K3Fe(SO4)3 in R-3 was studied in r2SCAN+U, where its mean Bader charge (K) equals 0.90 e, its mean Bader charge (Fe) equals 2.06 e, its mean Bader charge (S) equals 4.08 e and its mean Bader charge (O) equals -1.42 e.
monoclinic MgPd₃P in P2₁/c was studied in DFT (r2SCAN), where its mean Bader charge (Mg) equals 1.62 e, its mean Bader charge (Pd) equals -0.45 e and its mean Bader charge (P) equals -0.25 e.
Within DFT (r2SCAN), rhombohedral Ta₂GaC in R3m is found to have a mean Bader charge (Ta) of 1.29 e, a mean Bader charge (Ga) of -0.63 e and a mean Bader charge (C) of -1.96 e.
Within r2SCAN+rVV10, tetragonal Ba₃Bi₂ in I4̄2d is found to have a mean Bader charge (Ba) of 1.22 e and a mean Bader charge (Bi) of -1.84 e.
orthorhombic Pd₂RuSe₂ in Ibam was studied in DFT (r2SCAN), where its mean Bader charge (Pd) equals 0.08 e, its mean Bader charge (Ru) equals 0.22 e and its mean Bader charge (Se) equals -0.19 e.
SrCa2Zn in P4mm was studied in DFT (r2SCAN), where its mean Bader charge (Sr) equals 1.08 e, its mean Bader charge (Ca) equals 0.41 e and its mean Bader charge (Zn) equals -1.91 e.
Within DFT (r2SCAN), cubic MgNbCoIr in F4̄3m is found to have a mean Bader charge (Mg) of 1.60 e, a mean Bader charge (Nb) of 1.23 e, a mean Bader charge (Co) of -0.55 e and a mean Bader charge (Ir) of -2.28 e.
trigonal MgGa₂H₂F₆ in P3̄m1 was studied in r2SCAN+rVV10, where its mean Bader charge (Mg) equals 1.81 e, its mean Bader charge (Ga) equals 1.80 e, its mean Bader charge (H) equals -0.30 e and its mean Bader charge (F) equals -0.80 e.
Within DFT (r2SCAN), rhombohedral Ge(SO₄)₂ (germanium(IV) sulfate) in R3 is found to have a mean Bader charge (Ge) of 2.70 e, a mean Bader charge (S) of 4.08 e and a mean Bader charge (O) of -1.36 e.
NaLiHfF6 in P-31c was studied in DFT (r2SCAN), where its mean Bader charge (Na) equals 0.92 e, its mean Bader charge (Li) equals 0.92 e, its mean Bader charge (Hf) equals 2.90 e and its mean Bader charge (F) equals -0.79 e.
Sc7C2Bi3 in Cmmm was studied in DFT (r2SCAN), where its mean Bader charge (Sc) equals 1.45 e, its mean Bader charge (C) equals -2.37 e and its mean Bader charge (Bi) equals -1.81 e.
Within DFT (r2SCAN), Nb12ZnSn3 in Pmmm is found to have a mean Bader charge (Nb) of 0.31 e, a mean Bader charge (Zn) of -0.70 e and a mean Bader charge (Sn) of -0.99 e.
Within DFT (r2SCAN), tetragonal YAu₄In in P4/mmm is found to have a mean Bader charge (Y) of 1.83 e, a mean Bader charge (Au) of -0.67 e and a mean Bader charge (In) of 0.85 e.
Within r2SCAN+rVV10, monoclinic YAgSnTe₃ in P2₁/m is found to have a mean Bader charge (Ag) of 0.03 e, a mean Bader charge (Y) of 1.82 e, a mean Bader charge (Sn) of 0.83 e and a mean Bader charge (Te) of -0.90 e.
Within DFT (r2SCAN), rhombohedral K₂PuPd₃H₁₂ in R3̄m is found to have a mean Bader charge (K) of 0.83 e, a mean Bader charge (Pu) of 1.78 e, a mean Bader charge (Pd) of 0.08 e and a mean Bader charge (H) of -0.31 e.
Within DFT (r2SCAN), cubic Ca₆SbO₈ in Fm3̄m is found to have a mean Bader charge (Ca) of 1.55 e, a mean Bader charge (Sb) of 2.36 e and a mean Bader charge (O) of -1.46 e.